First-principles data

Formula	System	Theory	Remark	Bader charge on O in the ground state [e]	Bader charge on O in the core-hole state, including the charge of the hole [e]
α-cristobalite SiO2(101) with 4.9 single silanols per nm²	surface O atom (bonded to Si, and to Hf of the adsorbate; 0.1 Å above the adsorbate-free surface's top heavy atom) beside the adsorbed product of the step O-H* + HfCp2Me2 → O-Hf(C5H5)2Me* + CH4, coverage 0.61 per nm²	r2SCAN on r2SCAN+rVV10 geometries	the product may have lower forms	-1.47	-0.84